DFT-PBEsol predicts that FeCrB₇C (Pm, monoclinic) has a density of 4.617 g/cm³, a mean distance to the nearest neighbour of 1.758 Å, a lattice constant a of 4.634 Å, a lattice constant b of 2.868 Å, a lattice constant c of 5.291 Å and a β of the conventional cell of 90.26 °.